Formula  Space group  System  Theory  Remark  Result
3-atom Fe cluster on the bare NiAl(110) surface  -  most stable structure located, not reacted with the substrate  RPBE  the same calculation in r2SCAN+rVV10 missed its lab check  energy gain per atom on clustering of isolated adatoms (positive if clustering is favourable) 0.34 eV; energy to remove one atom from the cluster as an isolated adatom 0.89 eV; energy per atom relative to the bulk metal 1.05 eV; energy released per atom on forming the adsorbed cluster from free gas-phase atoms (positive if exothermic) 3.22 eV
bare Rh(111) substrate  -  ordered monolayer of the sulfonic acid C8H18O3S (R-SO3H → RSO3* + ½ H2, R = octyl), coverage 4.6 molecules nm⁻², 2 per surface cell  optB88-vdW on rev-vdW-DF2 geometries  not checked against measurements; noisy by about 0.05 eV  work function of the bare surface 5.46 eV
a-GaZnO (Ga:Zn = 1:1)  -  Ga atom (bonded to 4 O; 2.09 Å from the defect) at an O vacancy with one H 2.8 Å away (charge -1; as H on metal; the missing O was bonded to 2 Ga and 1 Zn; the metals nearest to the vacant site are Ga at 1.5 Å, Zn at 1.9 Å, Ga at 2.1 Å, Zn at 3.3 Å and Ga at 3.4 Å)  HSE06 on r²SCAN geometries  such values missed their lab check; a learned potential made the glass; metals trap two of the electrons  ⁷¹Ga NMR quadrupolar coupling parameter C_Q 19.4 MHz
orthorhombic NiSi (nickel monosilicide)  Pnma  migration of the bromine interstitial, Br on the Si site with that Si atom displaced, slowest direction, along [001]  r²SCAN + harmonic transition-state theory  not checked against measurements; the small cell strains the interstitial, raising its energy; the small cell strains the saddle, raising its energy; one saddle of the network is mostly a move of host atoms, with an assumed prefactor; most of the impurity would be trapped at vacancies, so a measured diffusivity would be lower; reaching this path from the most stable site may cost more  log10 of the diffusion coefficient in m²/s at 100 °C -36.9; log10 of the diffusion coefficient in m²/s at 400 °C -23.6; log10 of the diffusion coefficient in m²/s at 800 °C -17.5; Arrhenius activation energy Ea of diffusion at 400 °C 2.20 eV; log₁₀ of the diffusivity prefactor in m²/s at 400 °C -7.2
the reaction Si2H6* → 2 SiH3* on Co/Si-terminated CoSi(100) precovered with 2.6 acac per nm²  -  1.56 nm² cell, acac: acetylacetonate  r²SCAN+rVV10//rev-vdW-DF2  not checked against measurements; the surface itself rearranges; the layer rearranges into a higher form than its reference, and a lower one may exist; it may split as it lands; the slab's lower magnetic state isn't used  reaction energy E_rxn, non-interacting separate adsorbates -0.33 eV
ordered Hf₀.₅Zr₀.₅O₂  Pc  pair made of a vacancy on the oxygen sublattice and a substitutional tungsten impurity at the hafnium site (V_O–W_Hf), polar orthorhombic phase, Hf and Zr in alternate (001) planes, charge +1, spin 1/2, on the O site with 2 Hf and 2 Zr at a mean 2.19 Å, about C1 symmetry, nucleus: Zr with 7 O at 2.02 to 2.27 Å, 3.44 Å from the atom with the most spin  HSE06  hardly checked against measurements for such a metal; the isotropic part lacks core polarization  ⁹¹Zr anisotropic hyperfine coupling constant b (A∥ = a + 2b) -0.48 MHz
hexagonal Ru (elemental ruthenium)  P6₃/mmc  O_i–S_Ru defect pair, 96-site supercell, pair distance 3.34 Å, no shared host neighbors, O coordinated to 4 Ru  r2SCAN  not checked against measurements; the interaction reaches far, so further shells and periodic images may matter  Eb (positive if bound) 0.348 eV
cubic Nb (columbium)  Im-3m  suspended 0.46 nm diameter [100]-oriented nanowire, 3 atoms per unit cell  PBEsol on rescaled r²SCAN geometries  not checked against measurements  formation energy per atom relative to the parent bulk crystal at 0 K 2.668 eV/atom; surface excess energy based on nominal area at 0 K 2.74 J/m²
cubic RuSi (ruthenium monosilicide)  Pm-3m  migration of the tungsten interstitial  RPBE on r²SCAN geometries  not checked against measurements  migration barrier in all three dimensions 1.33 eV; solution energy at the highest saddle point, relative to bulk W 8.92 eV; energy of the true interstitial relative to the lowest-energy configuration, in which it occupies a host site 0.89 eV; activation energy for migration as a true interstitial, with no stop on a host atom's site 0.46 eV
bare rutile SnO2(110)  -  ordered monolayer of the thiol C12H23F3S (R-SH → RS* + H*, R = 12,12,12-trifluorododecyl, H* on a surface anion), 4.66 molecules per nm², 2 per cell  optB88-vdW on rev-vdW-DF2 geometries  not checked against measurements; sensitive to the slab's thickness  SAM formation energy per molecule vs the unfunctionalized surface and gas-phase precursor (negative if exothermic) -2.57 eV
chlorine-terminated Si₀.₅Ge₀.₅ (100) in the 2×1 reconstruction with singly capped dimer atoms  -  one impact of a neutral 15 eV Ar atom, normal incidence, impact parameter 0.53 Å to Cl (2.0 Å above the top) and 1.22 Å to Ge (at the top), slab at 0 K, depths below the host's highest atom, negative above it  r²SCAN molecular dynamics  one trajectory, not a mean  ΔE_pot at 60.1 fs 2.88 eV; ΔE_pot at 74.8 fs 5.08 eV; ΔE_pot at 92.8 fs 7.76 eV; ΔE_pot at 107.8 fs 8.20 eV; ΔE_pot at 137.8 fs 7.43 eV; ΔE_pot at 152.8 fs 7.79 eV
hydroxylated α-Al₂O₃(0001), with 15.3 bridging OH per nm²  -  reaction OH* + N2H4 → NHNH2* + H2O (surface group's replacement), slab area 1.37 nm² per cell  RPBE//r²SCAN+rVV10  not checked against measurements; the product isn't quite the equation's  overall reaction energy ΔE (isolated reactants → isolated products) 2.13 eV; ΔE_rxn from separated reactants to products still adsorbed on the surface 1.87 eV; energy of desorption of the volatile reaction product 0.25 eV